Simulation summary

crystal; space group; system; method; remark; result
NaAlSe2; P-3m1; -; DFT (PBEsol); -; "lowest q = 0 optical phonon frequency ν_opt (minus sign if imaginary) 122.4 cm⁻¹; ε_∞ (isotropic average) 6.558; average lattice thermal conductivity at 300 K 4.612 W/m·K; lattice thermal conductivity κ_⊥ (normal to c) at 300 K 5.648 W/m·K; c-axis lattice thermal conductivity at 300 K 2.541 W/m·K; orientation-averaged phonon thermal conductivity at 300 K for isotopically pure material 4.706 W/m·K"
Ca2MgTe3; P-3m1; -; r2SCAN+D4; -; "lowest q = 0 optical phonon frequency ν_opt (minus sign if imaginary) 66.75 cm⁻¹; ε_∞ (isotropic average) 6.383; direction-averaged n(0) 2.526; linear birefringence (e-ray index minus o-ray index) 0.006"
KScSe2; R-3m; -; r2SCAN meta-GGA; -; "lowest q = 0 optical phonon frequency ν_opt (minus sign if imaginary) 108.8 cm⁻¹; ε_∞ (isotropic average) 5.775; direction-averaged n(0) 2.403; linear birefringence (e-ray index minus o-ray index) -0.444"
Sr₂CaGaN₃; P4/mmm, tetragonal; +5.4% [110]/[001] shear strain; rev-vdW-DF2; -; lowest q = 0 optical phonon frequency ν_opt (minus sign if imaginary) 71.63 cm⁻¹
CdZn3Se3Te; P3m1; -0.75% uniaxial strain along [11-20]; r2SCAN meta-GGA; -; lowest q = 0 optical phonon frequency ν_opt (minus sign if imaginary) 27.24 cm⁻¹
Cs₂BaCd₂Se₄; C2/m, monoclinic; +2.4% [100] uniaxial strain; r2SCAN meta-GGA; -; "lowest q = 0 optical phonon frequency ν_opt (minus sign if imaginary) 34.03 cm⁻¹; ε_∞ (isotropic average) 4.482; direction-averaged n(0) 2.117"
Ba₂Mg₂As₂O; P6₃/mmc, hexagonal; -; r2SCAN meta-GGA; -; "lowest q = 0 optical phonon frequency ν_opt (minus sign if imaginary) 44.91 cm⁻¹; average lattice thermal conductivity at 300 K 3.788 W/m·K; lattice thermal conductivity κ_⊥ (normal to c) at 300 K 4.126 W/m·K; c-axis lattice thermal conductivity at 300 K 3.111 W/m·K; orientation-averaged phonon thermal conductivity at 300 K for isotopically pure material 3.826 W/m·K"
K₄SeSO₆; P3m1, trigonal; -3% equibiaxial strain in (0001), other strain components zero; r2SCAN+D3(BJ); -; "lowest q = 0 optical phonon frequency ν_opt (minus sign if imaginary) -71.34 cm⁻¹; ε_∞ (isotropic average) 2.556; direction-averaged n(0) 1.599; linear birefringence (e-ray index minus o-ray index) -0.044"
NiCu₂In₄; R3̄m, rhombohedral; +3% equibiaxial strain in (0001), other strain components zero; DFT (PBEsol); -; lowest q = 0 optical phonon frequency ν_opt (minus sign if imaginary) 63.69 cm⁻¹
Ta₃Cr; Immm, orthorhombic; -; MACE-MPA-0 (machine-learned potential); -; lowest q = 0 optical phonon frequency ν_opt (minus sign if imaginary) 110.5 cm⁻¹
ZrVSb; I4/mmm, tetragonal; -; HSE12s; -; lowest q = 0 optical phonon frequency ν_opt (minus sign if imaginary) 83.65 cm⁻¹
Ga₃NP₂; P6₃mc, hexagonal; -; r2SCAN meta-GGA; -; lowest q = 0 optical phonon frequency ν_opt (minus sign if imaginary) 52.29 cm⁻¹
TaNi₂Si₂; I4/mmm, tetragonal; -; HISS; -; lowest q = 0 optical phonon frequency ν_opt (minus sign if imaginary) 141.3 cm⁻¹
AlSeH; P1, triclinic; fixed GaSeH cell; rVV10; doubtful; lowest q = 0 optical phonon frequency ν_opt (minus sign if imaginary) 39.60 cm⁻¹
MnFeInGa; Pmmm; -1% biaxial strain in the (010) plane; r2SCAN meta-GGA; -; lowest q = 0 optical phonon frequency ν_opt (minus sign if imaginary) 112.2 cm⁻¹
InScZnO4; R3m; -; SevenNet-0 (machine-learned potential); -; lowest q = 0 optical phonon frequency ν_opt (minus sign if imaginary) 77.57 cm⁻¹